Compound  Symmetry  Case  Functional  Remark  Result  measured
Ga4 P4 S1 Zn1  R3m  temperature: 300  Boltzmann equation in the hybrid HSE06  -  mean lattice thermal conductivity at 300 K by the Boltzmann equation in HSE06 35.19 W/(m K); lattice thermal conductivity in its worst direction at 300 K by the Boltzmann equation in HSE06 31.89 W/(m K); ratio of the best direction's lattice thermal conductivity to the worst's at 300 K by the Boltzmann equation in HSE06 1.16; mean width of the phonons, as a share of their frequency, at 300 K by the Boltzmann equation in HSE06 0.82 %; share of the lattice thermal conductivity that is tunnelling between modes at 300 K by the Boltzmann equation in HSE06 0.40 %  -
Mg3Zr4N7  Cmmm  -  r2SCAN+rVV10  -  contrast of the reflectance between polarisations at 1064 nm 71 points  -
Ba2 Ga1 Nb1 O6  Fm-3m  -  DFT (r2SCAN)  -  density 6.75 g/cm³; energy above competing phases -5 meV/atom; cohesive energy 5.98 eV/atom  -
Au3 Ga4 Rb1 S8  Pbam  -  r2SCANh  -  magnetic moment 0.0 μB/atom  -
Cu2SnSiS4  P3121  gap: HSE06, wavelength: 589, thickness: 500  r2SCAN with independent particles and HSE06's gap, at 589 nm  -  refractive index at 589 nm, if that lies below the direct gap 2.95; birefringence at 589 nm, if that lies below the direct gap 0.095  -
(001) Ba1 Cs1 O4 V1 surface  P212121  -  DFT (r2SCAN)  -  surface energy 0.4 J/m2  -
B8 Ti1 V5  P-4m2  -  DFT (r2SCAN)  -  formation energy -0.9 eV/atom  -
N4 W2 Zr1  Pbcn  -  r2SCAN, at 300 K with vibrations  -  volume at 300 K with vibrations by r2SCAN 11.44 Å³ per atom  -
Al6 Fe8 Os1 Si9  P-1  temperature: 300  Boltzmann equation in r2SCAN  -  mean width of the phonons, as a share of their frequency, in r2SCAN at 300 K 0.8 %; share of the lattice thermal conductivity that is tunnelling between modes at 300 K by the Boltzmann equation in r2SCAN 8.04 %  -
Rh2 S3 Sn3  R-3  wavelength: 980, thickness: 1500, diameter: 20, bias: 2, gap: HSE06, bands: hse06  AMSET (on HSE06's bands)  -  mobility of electrons in the photodiode 36.5 cm²/(V s); mobility of holes in the photodiode 357.2 cm²/(V s)  -
Ir2 Ni2 Rh1  Cmcm  -  DFT (r2SCAN)  -  density 15.65 g/cm³; energy above competing phases 77 meV/atom; cohesive energy 5.74 eV/atom; states at Fermi level 1.17 per eV per atom  -
Co4NiBe3GeSi  R3m  -  DFT (r2SCAN)  -  formation energy -0.3 eV/atom  -
BeP2  I-42d  -  hybrid DFT (HSE06)  -  computed least direct gap 1.00 eV; density 2.78 g/cm³; energy above competing phases 331 meV/atom  BeP2 (phase not stated): density = 2.49 g/cm³
Al1 N4 Sc4  I4/m  -  DFT (r2SCAN)  -  magnetic moment 0.0 μB/atom  -
Ag2 Ge2 Nd1  I4/mmm  -  r2SCAN, quasi-harmonic to first order  -  mean linear thermal expansion at 300 K by r2SCAN 16.0 10⁻⁶/K; mean linear thermal expansion from 300 to 1000 K by r2SCAN 16.4 10⁻⁶/K; mean Grüneisen parameter at 300 K by r2SCAN 2.16; thermal pressure coefficient at 300 K by r2SCAN 4.28 MPa/K  -
Ag2VO2(AsO4)  P-1  -  r2SCAN+rVV10  -  density 5.72 g/cm³; energy above competing phases 11 meV/atom; cohesive energy 4.57 eV/atom  -
Al3 Ge5 Mo4  P3212  -  DFT (r2SCAN)  -  formation energy -0.2 eV/atom  -
B1 C14 N1 Si16  P1  -  an optimally tuned hybrid (PBE-based)  -  tuned share of exact exchange at short range 23.9 %; spread of the Wannier function that it's tuned on 1.99 Å²  -
O5 Ru1 Sr3  P4/mmm  -  DFT (r2SCAN)  the magnetic order is undecided  magnetic moment 0.0 μB/atom  -
Co1 Ge1 Ni1 Sb1 Zr2  P21/m  -  r2SCAN, with independent particles  -  film's extinction coefficient k at 365 nm 2.22; film's refractive index n at 365 nm 2.90  -
Hg1 Li1 Rb1 Te2  Pnma  temperature: 300  Boltzmann equation in r2SCAN+rVV10  -  mean width of the phonons, as a share of their frequency, at 300 K by the Boltzmann equation in r2SCAN 5.94 %  -
S8 Zr5  R-3m  -  DFT (r2SCAN)  -  density 4.30 g/cm³; energy above competing phases -5 meV/atom; cohesive energy 5.86 eV/atom; states at Fermi level 0.36 per eV per atom  -
Sr4Ga8Ge15  R3  -  r2SCAN+rVV10  -  shear modulus 34 GPa; Young's modulus 86 GPa  -
Cd2 Cu3 P1 S6  Cc  temperature: 300  Boltzmann equation in PET-MAD, on a structure that the potential relaxed and DFT didn't  -  mean width of the phonons, as a share of their frequency, at 300 K by the Boltzmann equation in a learned potential 10.53 %  -